[derived from perturbation theory for the dielectric response (r2SCAN)] monoclinic SbS2 in P21/c: largest principal refractive index = 3.37, average Born effective charge of Sb = 3.90 e
[derived from perturbation theory for the dielectric response (r2SCAN)] tetragonal V3SbO10 in P4/n: largest principal refractive index = 2.60, maximum principal value of the vanadium Born effective charge tensor = 10.15 e
[derived from perturbation theory for the dielectric response (r2SCAN)] tetragonal NbV3O10 in I4/mmm: largest principal refractive index = 2.80, maximum principal value of the vanadium Born effective charge tensor = 9.24 e
[derived from perturbation theory for the dielectric response (r2SCAN)] rhombohedral Bi2Ge3Te6 in R-3m: largest principal refractive index = 6.64, average Born effective charge of Ge = 7.42 e
[derived from perturbation theory for the dielectric response (r2SCAN)] rhombohedral Bi2RuTe4 in R-3m: largest principal refractive index = 6.64, average Born effective charge of Bi = 6.55 e
[derived from perturbation theory for the dielectric response (r2SCAN)] rhombohedral Bi2SnTe4 in R-3m: largest principal refractive index = 5.81, average Born effective charge of Bi = 6.84 e
[derived from perturbation theory for the dielectric response (r2SCAN)] MgSn3Ge4Te8 in R3m: largest principal refractive index = 6.54, average Born effective charge of Ge = 6.50 e
[derived from perturbation theory for the dielectric response (r2SCAN)] SnGe7Te8 in R3m: largest principal refractive index = 6.24, average Born effective charge of Ge = 4.60 e
[derived from perturbation theory for the dielectric response (r2SCAN)] hexagonal thallium bismuth ditelluride in P63/mmc: largest principal refractive index = 4.59, average Born effective charge of Bi = 6.51 e
[derived from perturbation theory for the dielectric response (r2SCAN)] monoclinic Pb3Bi2Te6 in C2/m: largest principal refractive index = 5.43, average Born effective charge of Bi = 8.29 e
[derived from perturbation theory for the dielectric response (r2SCAN)] orthorhombic Ba2AlSbTe5 in Pnma: largest principal refractive index = 2.92, average Born effective charge of Sb = 2.95 e